DFT results

trigonal SrAlSiH (space group P3m1) was studied in DFT (r2SCAN), where its square root of the per-axis mean-square displacement (MSD) of Sr at 0 K equals 0.044 Å, its square root of the per-axis mean-square displacement (MSD) of Al at 0 K equals 0.052 Å, its square root of the per-axis mean-square displacement (MSD) of Si at 0 K equals 0.053 Å and its square root of the per-axis mean-square displacement (MSD) of H at 0 K equals 0.135 Å.
Within r2SCAN+SOC, holes in Sr2Cu2S3 (space group C2/m) (remark: The undoped crystal's own electrons and holes change the coefficient by 10 μV/K or more up to 10¹⁸ per cm³ at 900 K, and the second set's often at heavier doping and lower temperature too. Those values hang on the gap, and on giving electrons and holes the same relaxation time. r2SCAN usually makes a gap too narrow. HSE06 gives these bands a gap of 1.84 eV) is found to have a 600 K Seebeck coefficient when doped to 1e+18 carriers per cubic centimeter of 712 μV K⁻¹, a 600 K Seebeck coefficient when doped to 1e+19 carriers per cubic centimeter of 514 μV K⁻¹, a 600 K Seebeck coefficient when doped to 1e+20 carriers per cubic centimeter of 320 μV K⁻¹ and a 600 K Seebeck coefficient when doped to 1e+21 carriers per cubic centimeter of 143 μV K⁻¹.